| crystal | system | theory | remark | result |
|---|---|---|---|---|
| rupture of the Si–N bond of Si(NH2)2(OH)-N(SiH3)2 (a molecular model of silicon nitride) by the OH⁻ anion together with the N(CH3)4⁺ cation in water | associative route in 1 M pre-associated etchant with 3 extra explicit solvent waters | ωB97M-V/C-PCM//B3LYP-D4 | this method missed its lab check | Gibbs free energy of the reactant complex relative to the separated reactants at 25 °C -4.8 kJ mol⁻¹; relative Gibbs energy of TS1 (Si-O bond forming and H transfer, 25 °C, separated reactants taken as zero) 54.1 kJ mol⁻¹; free energy ΔG of the reaction intermediate referenced to infinitely separated reactants (adduct, 25 °C) 21.5 kJ mol⁻¹; G_rel of transition state 2 (H transfer and Si–N bond rupture, 25 °C, zero at the isolated reactants) 46.7 kJ mol⁻¹; G_rel of the product complex (25 °C, reference: infinitely separated reactants) -30.8 kJ mol⁻¹ |
| the aqueous cleavage of the Si-H bond of Si(OSiH3)2(SiH3)-H (a cluster model of silicon's native oxide) by water (helped by NH3) | 3 further explicit waters, etchant at 1 mol/L, associative path | r2SCAN-D4/SMD//B3LYP-D4 | this method missed its lab check | Gibbs free energy of the reactant complex relative to the separated reactants at 25 °C 33.8 kJ mol⁻¹; relative Gibbs energy of TS1 (Si-O bond forming and H transfer, 25 °C, separated reactants taken as zero) 37.9 kJ mol⁻¹; free energy ΔG of the reaction intermediate referenced to infinitely separated reactants (adduct, 25 °C) 24.0 kJ mol⁻¹; ΔG_TS2 (Si-H breaking + H transfer, T = 25 °C, relative to the free reactants) 41.9 kJ mol⁻¹; G_rel of the product complex (25 °C, reference: infinitely separated reactants) -90.0 kJ mol⁻¹ |